With HSE06, we obtain for substitutional Ga on an Hf site near the amorphous HfO2/amorphous InGa3Zn2O8 interface (site in the amorphous HfO2 film, 1.5 Å off interface 2, CN = 6 (O)) (remark: one site in one model; shallow levels aren't counted) a stable charge state q at EF = EV (amorphous InGa3Zn2O8) of 1 e and a stable charge state at the CBM of amorphous InGa3Zn2O8 of -1 e.